[DD-RSH-CAM] Al2MgO4 spinel, Pb_Mg: shortest Pb–O bond length, q = +2 = 1.99 Å, magnitude of the Pb displacement from its lattice site for defect charge +2 = 0.01 Å, shortest Pb–O bond length, q = +1 = 2.09 Å, magnitude of the Pb displacement from its lattice site for defect charge +1 = 0.00 Å, shortest Pb–O bond length, q = 0 = 2.19 Å, magnitude of the Pb displacement from its lattice site for defect charge 0 = 0.01 Å